First-principles data

Task: estimate the r2SCAN result for In3GeTe4 [R-3m].
Answer: r2SCAN electron-phonon resistivity at 300 K in the lowest-resistivity direction 81.63 uOhm cm, r2SCAN electrical resistivity anisotropy ratio (max/min) 1.08, r2SCAN electron-phonon resistivity at 77 K in the Ziman approximation 19.48 uOhm cm, phonon-limited (1/ρ)(dρ/dT) at T = 300 K from r2SCAN 0.339 % per K, electron transport lifetime τtr at 300 K (Drude model, r2SCAN) 3.2 fs and plasma energy ħω_p (r2SCAN) 4.20 eV

Task: estimate the HSE06 result for rhombohedral ZnGa4P4S [#160].
Answer: ΔHf -0.6 eV atom⁻¹

Q: What does r2SCAN give for the (102) surface of V2O5 [P4/n]?
A: The surface energy σ is 0.2 J/m2.

Q: What does r2SCAN give for tetragonal K4NbO4 [#114]?
A: The modulus of rigidity (G) is 7 GPa and the E-modulus is 18 GPa.

Task: estimate the Boltzmann equation in r2SCAN result for cubic CsAlO2 [#227] (temperature: 300).
Answer: r2SCAN direction-averaged lattice thermal conductivity κL at 300 K 4.94 W/m·K, minimum over directions of the lattice thermal conductivity κl at 300 K from r2SCAN Boltzmann transport 4.94 W/m·K, lattice thermal conductivity anisotropy ratio κ_max/κ_min at 300 K (BTE, r2SCAN) 1.00, average relative linewidth ⟨Γ/ω⟩ at 300 K from the r2SCAN phonon Boltzmann equation 5.10 % and wave-like tunneling fraction of the lattice thermal conductivity at 300 K from the Boltzmann transport equation with r2SCAN 18.46 %

Task: estimate the r2SCAN with independent particles and HSE06's gap, where absorption reaches 1 per μm result for trigonal AcZrNbO6 [#163] (gap: HSE06, wavelength: 589, thickness: 500) (remark: by direct transitions alone, 0.24 eV above the indirect gap).
Answer: absorption onset (α = 1 μm⁻¹) 5.66 eV

Task: estimate the r2SCAN result for orthorhombic Sc2SbS [#62].
Answer: atomic volume 22 Å³ per atom

Task: estimate the r2SCAN+rVV10 result for rhombohedral InGeSe3 [#148].
Answer: calculated band gap 1.0 eV

Task: estimate the DD-r2SCANH with spin-orbit coupling result for delta-LaB3O6.
Answer: calculated band gap 8.4 eV

Q: What does r2SCAN give for Ca2Lu3Zn2N5 [I4/mmm]?
A: The net magnetic moment μ is 0.0 Bohr magnetons per atom.

Task: estimate the r2SCAN result for the (01-11) surface of CeCdN2 [P3m1] (remark: may be polar).
Answer: surface energy σ 1.0 J/m2

Q: What does r2SCAN+rVV10 give for NiSnSe [P213]?
A: The density is 7.75 g/cm³, the ΔE vs. competing phases is 12 meV atom⁻¹, the cohesive energy is 4.08 eV atom⁻¹ and the DOS at EF is 0.19 per eV per atom.